At the AM05 level, P substituting for Se (3-fold site) in a sheet of PtTa2S2Se4 (25% P) shows a density of states within about 0.4 eV of the Fermi energy of 0.386 states/eV per atom.
At the r²SCAN level, the (10-10) Ti6PtGe2 surface (space group P-62m, hexagonal) (18.6 Å thick layer) shows a work function φ of 4.08 eV.
According to rev-vdW-DF2, the (110) YScIrNi surface (space group F-43m, cubic) (11.6 Å thick layer) has a density of states within about 0.2 eV of the Fermi energy of 0.608 states/eV per atom.
At the PET-MAD-S 1.6 (machine-learned potential) level, Bi substituting for Cu in chalcopyrite copper gallium ditelluride (1-in-8 replacement) shows a substitutional energy of 2.22 eV.
At the HSE06 level, MnCo2Se6 (space group C2/m, monoclinic) shows a computed band gap Eg of 0.00 eV.
According to HSE06, the (110) Mg5AgSn4 surface (space group P4/mmm, tetragonal) (9.4 Å thick layer) has a work function φ of 3.83 eV.
At the LAK level, Sr2Pt4NiGe3 (space group P-4m2, tetragonal) shows a ΔHf of -0.74 eV/atom.
According to r2SCAN+SOC, the (100) Ga2STe2 surface (space group Imm2, orthorhombic) (8.2 Å thick layer) (remark: doubtful: it includes the strain energy of another functional's geometry) has a γ_surf of 0.33 J m⁻².
According to DD-PBE0, a neutral vacancy on the Cl sublattice in Ba3InSe4Cl (space group I4/mcm, tetragonal) (cell size N_atoms = 36) (remark: doubtful: the result may owe much to the strain of another method's geometry) has a computed max. energy gap near EF of 2.566 eV, a net μ_spin per cell of 1 μ_B and a maximum local spin moment of 0.021 μ_B.
At the sX-LDA level, the (100) surface of TlAlPo2 (space group I4/mcm) (8.6 Å film) shows a computed minimum vertical band gap of 0.905 eV.
At the BLYP level, TiZr2Ga2 (space group P4/mbm, tetragonal) shows a density of states within about 0.4 eV of the Fermi energy of 1.048 states/eV per atom, a near-EF spin polarization of 1.01 % and a maximum local spin moment of 0.711 μ_B.
At the PBEsol level, In substituting for Sb (next to 3 Cr and 3 Fe) in CrFe3Sb4 (space group P-3m1, trigonal) (1-in-16 replacement) shows a substitutional energy of 1.08 eV.